{"formula": "Sn8Sr8K8HCl39", "sg": "No. 1", "xc": "r2SCAN+rVV10", "total magnetic moment per atom [μB per atom]": 0.00}
{"formula": "Pd6YEu", "sg": "No. 123", "xc": "r²SCAN", "remark": "the magnetic order is undecided", "total magnetic moment per atom [μB per atom]": 0.00}